Computed values

When the reaction HfCp2Cl2 → C10H9Cl2Hf* + H* (by C-H scission, with the H going to the surface's N; HfCp2Cl2 = dichlorobis(cyclopentadienyl)hafnium) on bare cubic TaN(100), distorted (1.54 nm² cell) is calculated with r²SCAN+rVV10 (remark: a structure isn't fully relaxed; the ideal slab's distortion is peculiar to this cell), the Bader charge of the reacting Ta atom at the transition state is 1.79 e, the Bader charge of the reacting N atom at the transition state is -1.72 e, the Bader charge of the reacting C atom at the transition state is -0.54 e and the Bader charge of the reacting H atom at the transition state is 0.36 e.
We ran r²SCAN+rVV10 on the reaction RuO4 → Ru* + O* + O* + O* + O* (in which further bonds part too) on bare Ta(110) (1.23 nm² cell) (remark: a structure isn't fully relaxed; other bonds change too) and found that its Bader charge of the reacting Ta atom at the transition state is 0.82 e, its Bader charge of the reacting Ru atom at the transition state is 0.28 e and its Bader charge of the reacting O atom at the transition state is -1.24 e.